Calculated properties

At the r²SCAN + spin-orbit coupling level, AuGe2S2 (space group No. 12) (remark: The undoped crystal's own electrons and holes change the coefficient by 10 μV/K or more up to 10²¹ per cm³ at 300 K, up to 10²¹ at 600 K and up to 10²¹ at 900 K, and the second set's often at heavier doping and lower temperature too. Those values hang on the overlap, and on giving electrons and holes the same relaxation time. r2SCAN can close a real gap. HSE06 gives these bands no gap) shows a ratio of electrical conductivity to relaxation time at room temperature without doping of 110 ×10¹⁸ per Ω m s, a ratio of electrical conductivity to relaxation time at 600 K without doping of 110 ×10¹⁸ per Ω m s and a ratio of electrical conductivity to relaxation time at 900 K without doping of 110 ×10¹⁸ per Ω m s.